Simulation summary

## Mo(110) (clean) vs. a-TiO<sub>2</sub> (4.1 OH nm⁻²), initial uptake of MoCl5 after the inhibitor pyridine (100 Pa; a layer with a one-molecule gap in each cell wherever it stays), precursor at 10 Pa
transition-state theory on rev-vdW-DF2//r2SCAN+rVV10 (no better than guessing on published processes) results
remark: this method missed its lab check on sticking probabilities; first steps on ideal surfaces, not a film's selectivity; one patch of a glass that a learned potential made; this approach missed its lab check on selectivity; uptake on Mo(110) may be too high
orders of magnitude by which uptake on Mo(110) is faster than on TiO<sub>2</sub> at 250 °C: 0.3